DFT results

formula; space group; case; observed; functional; remark; result
Ta₂Co₃Si; P6₃/mmc, #194; -; -; r²SCAN; -; "shear modulus G 135 GPa; E-modulus 346 GPa"
tetradymite-type Bi₂Te₂Se; R-3m, #166; -; band gap 0.3 eV; HSE06; -; calculated band-gap energy 0.8 eV
Cr₂C; P-31m, #162; -; -; PBEsol; -; formation energy -0.1 eV/atom
Sr3SiO; Pnma; (121) surface; -; r²SCAN; -; specific surface energy 0.7 J m⁻²
Mg₂Ru₃O₈; C2/m, #12; -; -; r²SCAN+U; -; "calculated density 5.35 g cm⁻³; energy above the convex hull of competing phases 97 meV atom⁻¹"
La2MnO2Se2; Cmc21; -; -; r²SCAN; -; "shear modulus G 35 GPa; E-modulus 92 GPa"
L21 Pd₂MnIn; -; -; -; r²SCAN; the magnetic order is undecided; net spin moment 1.1 μ_B/atom
CuTaS₃; Pnma, #62; temperature: 300; -; HSE06; -; "κ_L along the highest-κ_L direction (BTE, HSE06, 300 K) 14.04 W m-1 K-1; isotropic average of κ_l at 300 K in the absence of isotopic disorder (HSE06 Boltzmann transport calculation) 7.05 W m-1 K-1; proportion of heat-carrying phonon scattering due to 4-phonon interactions at 300 K (Peierls-Boltzmann equation, HSE06 hybrid functional) 6.3 %; mean free path above which phonons carry half of the heat at 300 K (Boltzmann transport, HSE06) 95.2 nm; aa component of the lattice thermal conductivity tensor at 300 K (phonon Boltzmann equation, DFT-HSE06) 3.42 W m-1 K-1; lattice thermal conductivity along the b axis at 300 K from the Boltzmann transport equation with HSE06 14.04 W m-1 K-1"
Pb2TiO(AsO4)2; P21/c; -; -; HSE06; -; calculated band-gap energy 4.1 eV
Bi₄GeTe₇; P-3m1, #164; -; -; r²SCAN's bands fitted to HSE06's (with spin-orbit coupling); -; E_g used (HSE06+SOC) 0.13 eV
Pt₆Cd₂B; Fm-3m, #225; -; -; r²SCAN; -; atomic volume 15 Å^3/atom
Hf₃SnO₈(101) surface; P-1, #2; -; -; r²SCAN; -; specific surface energy 1.4 J m⁻²
V₃Cr₂B₆(010) surface; Cmmm, #65; nonmagnetic calculation; -; PBEsol; -; specific surface energy 3.8 J m⁻²
SrIrIn₂(010) surface; Cmcm, #63; -; -; r²SCAN; -; electron work function 2.4 eV
GeSeS; I2₁2₁2₁, #24; -; -; r²SCANh; -; calculated band-gap energy 2.9 eV
Ba₃BiBr₂; Immm, #71; -; -; r²SCAN+rVV10; -; atomic volume 40 Å^3/atom
NiIr₃Si₂(001) surface; P2₁/m, #11; nonmagnetic calculation; -; r²SCAN; -; electron work function 5.0 eV
D022 HfGa₃; -; -; -; r²SCAN; -; "λ_ep⟨(ħω)²⟩ with the r²SCAN functional 82 meV²; logarithmic average phonon frequency ω_log in r2SCAN 14.3 meV; pair-breaking current density in the absence of defects 0.00 MA/cm²"
reidite (ZrSiO4); I41/a; -; ZrSiO4 (phase not stated): electronic permittivity 3.8 (refractive index squared); r²SCAN; -; "optical permittivity ε_opt 4.23; minimum optical phonon frequency at q = 0 200 cm⁻¹; max. Gamma-point phonon frequency (incl. LO/TO splitting) 1022 cm⁻¹; average frequency of the IR-active modes 296 cm⁻¹"
Sc₄GeTe₄; C2/m, #12; -; -; r²SCAN+D4; -; atomic volume 27 Å^3/atom
KAgCd; Imma; -; -; r²SCAN; -; atomic volume 27 Å^3/atom
Sc₃SbTe₃; Pm-3m, #221; -; -; HSE06; -; calculated band-gap energy 0.0 eV
TiW2Re; F-43m; -; -; r²SCAN; -; B_0 285 GPa
CuGaTeS; Cc, #9; -; -; HSE06; -; "highest zone-centre vibrational wavenumber from HSE06, excluding the LO shift 328 cm⁻¹; HSE06 integrated intensity of the strongest infrared band 264 km/mol per formula unit; ΣI_IR/V (all modes, HSE06) 9.70 km/mol per Å³; HSE06 intensity of the strongest IR band as a share of the total IR intensity 30 %; HSE06 frequency of the most intense IR mode 328 cm⁻¹"